Within r2SCAN+rVV10, MoI3 (R-3) is found to have a gain of a spin spiral over the lowest collinear order of 0.0 meV per magnetic atom, a twist of the spin spiral of 0 ° per nm, an angle from collinear of the spiral's nearest spins that turn of 0.00 ° and a share of a twist's cost that competing couplings take away of 15 %.
Within r2SCAN meta-GGA, TlSiTe2 (I-42m) is found to have a calculated band gap of 1.5 eV.
NiHgRb2Cl6 (R-3m) was studied in r2SCAN+rVV10, where its density equals 4.09 g/cm³, its energy above competing phases equals 41 meV/atom and its cohesive energy equals 3.04 eV/atom.
Within r2SCAN+U, Na2AgFeF6 (Fm-3m) is found to have a density of 3.52 g/cm³.
Within r2SCAN meta-GGA, TiCeB4 (P6/mmm) is found to have a density of 6.20 g/cm³, a cohesive energy of 6.40 eV/atom and a states at Fermi level of 0.394 per eV per atom.
InGa3 (Cm) was studied in r2SCAN meta-GGA, where its volume equals 22 Å³ per atom.
CsCl-type TlI was studied in r2SCAN+rVV10, where its shear modulus equals 11 GPa and its Young's modulus equals 28 GPa.
Within r2SCAN+U, NiKF4 (Cmcm) is found to have a calculated least direct gap of 1.74 eV.
Within r2SCAN+U, CrAsO4 (Cm) (remark: the magnetic order is undecided) is found to have a largest atomic moment of 2.31 μB, a magnetisation of 0.20 T and a lead of parallel spins over the best other order of -24 meV per magnetic atom.
HfCa2O4 (Pbam) was studied in HSE06 hybrid DFT, where its calculated band gap equals 5.5 eV.
Within r2SCAN+U, KAg2MoF6 (Fm-3m) is found to have an energy of formation of -2.0 eV per atom.
Within r2SCAN+U, ScCo3NiO8 (C2/m) is found to have an energy of formation of -1.6 eV per atom.
Within r2SCAN+U, MnPd2F6 (Pnnm) is found to have a density of 5.13 g/cm³ and an energy above competing phases of 10 meV/atom.
SrGe2S5 (Cm) was studied in r2SCAN meta-GGA, where its volume equals 27 Å³ per atom.
RhTe2 (Pa-3) was studied in DFT (PBE), where its net moment equals 0.0 μB per atom.
Lu2CaO2F4 (P-3m1) was studied in HSE06 hybrid DFT, where its volume equals 13 Å³ per atom.
Within r2SCAN+rVV10, HSi2O3Cl (P3) is found to have a calculated least direct gap of 7.45 eV.
Au2PtI2Cl2 (P-1) was studied in HSE06 hybrid DFT, where its calculated band gap equals 2.4 eV.
Experiment gives Cu2ZnSnS4 (I-42m) a density of 4.567 g/cm³ (kesterite, powder, X-ray density, X-ray diffraction). Cu2ZnSnS4 (I-42m) was studied in r2SCAN meta-GGA, where its density equals 4.60 g/cm³, its energy above competing phases equals 3 meV/atom and its cohesive energy equals 3.61 eV/atom.
Within r2SCAN with spin-orbit coupling, Sc2Cs3Sb3 (C2/m) is found to have a spin splitting at the valence edge in r2SCAN of 0.000 meV, a Rashba coefficient of the valence edge in r2SCAN of 0.00 eV Å, a spin splitting at the conduction edge in r2SCAN of 0.000 meV, a Rashba coefficient of the conduction edge in r2SCAN of 0.00 eV Å and a valley splitting of the valence edge in r2SCAN of 0.000 meV.
Al(CO3)(OH)·H2O (Cc) was studied in HSE06 hybrid DFT, where its volume equals 9 Å³ per atom.
Within DFT (PBE), TiVN2 (R-3m) is found to have a volume of 9 Å³ per atom.
Within r2SCAN+U, Mn3Rb4F12 (I4_1/amd) is found to have a largest atomic moment of 4.21 μB, a magnetisation of 0.00 T and a lead of parallel spins over the best other order of -25 meV per magnetic atom.
Within r2SCAN meta-GGA, ScAsO4 (I4_1/a) (no spin) is found to have a density of 4.93 g/cm³ and a cohesive energy of 5.51 eV/atom.